DFT (PBEsol) predicts that Hf at the Nb position (Hf_{Nb}) (site 3 of 6) in ordered NbAs0.5P0.5 (Cm, No. 8) (5.56% Hf) (remark: doubtful: the k-mesh, or the interpolation on it, may be too coarse) has a DOS near EF (about ±0.4 eV) of 0.339 states/eV per atom.
hybrid DFT (HSE06) predicts that Al6Cu2AgPt (Cm, No. 8) has a DOS near EF (about ±0.4 eV) of 0.226 states/eV per atom.